First-principles data

VNbS4 (100) in Cmmm, 12.3 Å thick | PBEsol | E_vac − E_F 5.09 eV
D019 WIr3 (0001), 11.0 Å thick | r²SCAN | E_vac − E_F 5.44 eV
NiAl3 in C2/m, (010) surface, 5.6 Å film | LDA | E_vac − E_F 4.41 eV
rock-salt HfN (001), 11.3 Å thick | PBEsol | E_vac − E_F 2.16 eV [lab value: HfN (Fm-3m): work function = 3.7 eV]